First-principles data

formula	case	theory	remark	shortest pseudocubic lattice constant [Å]	middle pseudocubic lattice constant [Å]	longest pseudocubic lattice constant [Å]	cell volume per formula unit [Å3]	maximum ionic displacement relative to the ideal sites [angstrom]
perovskite-type NdAlO3	stress-free, space group R-3c	r²SCAN+rVV10	not checked against measurements	3.746	3.747	3.747	52.60	0.25